compound & space group & method & result \\
\hline
Mg$_6$NPBi$_2$ & Fm$\bar{3}$m & DFT (PBEsol) & calculated minimum direct band gap 0.378 eV \\
Ga$_2$Al$_3$P$_2$Sb$_3$ & R3m & DFT (PBEsol) & K$_0$ 63 GPa \\
Sc$_2$MnNi$_2$Sn & P$\bar{3}$m1 & PBEsol+DMFT & largest screened d-shell local moment in the paramagnetic phase 3.396 Bohr magnetons; max. d-shell μ$_{inst}$ 3.559 Bohr magnetons \\
Mg$_2$ZnN$_2$ & I4/mmm & DFT (PBEsol) & calculated band gap 0.36 eV \\